First-principles data

1. WMo3Se5Te3 in Pm, neutral Se-on-Te antisite (site 3 of 3), 24-atom cell: HSE03 calculated widest gap in the density of states around EF 1.107 eV, calculated energy gap between occupied and unoccupied states 1.107 eV
2. La₂Ir₃PtSn₄ in P4̄m2, no. 115, neutral native platinum interstitial, pure-element reservoirs, 30-atom supercell: r2SCAN meta-GGA ΔEf 0.47 eV
3. BaIn₄Sb₂ in C2/m, no. 12, (010) slab, slab thickness = 12.7 Å: HSE06 hybrid DFT work function Φ 3.81 eV
4. Pb2SeTe in I41/amd, (100) surface, 12.6 Å film: DFT-LDA CBM depth below vacuum 3.75 eV
5. CsKCd2P2 in P-3m1, (11-20) surface, 4.4 Å film: r2SCAN meta-GGA valence band maximum below the vacuum level 2.41 eV
6. BaZrAs2O8 in C2/m, Y substituting for Ba, 1 in 4: DFT (PBEsol) (remark: doubtful) total spin moment ms of the cell 0.331 Bohr magnetons, largest single-site spin moment (m_max) 0.025 Bohr magnetons
7. TiMnGaC in P63mc: DFT (PBEsol) D(E) averaged from about 0.2 eV below to about 0.2 eV above EF 0.594 states/eV per atom, spin polarisation near the Fermi level 16.84 %, Hill shear modulus 102.6 GPa, aggregate Young's modulus Y (VRH) 247.9 GPa, C11 265.4 GPa, C12 90.93 GPa
8. TiV₂C₂ in R3̄m, no. 166, (112̄0) slab, slab thickness = 8.8 Å: r2SCAN+D3(BJ) work function Φ 3.51 eV